{"compound": "amorphous InGaZnO4 (cooled at 270 K/ps)", "system": "O atom (bonded to 1 In and 2 Ga; 2.93 Å from the defect) at interstitial H (charge -1; as H on metal; nearest metals In at 1.7 Å, Zn at 3.0 Å, Ga at 3.2 Å, Zn at 3.4 Å and Zn at 3.5 Å)", "method": "LAK on r2SCAN geometries", "remark": "such values missed their lab check; a learned potential made the glass; usually not the lowest form at this charge", "nuclear quadrupole coupling constant C_Q of ¹⁷O [MHz]": 3.60}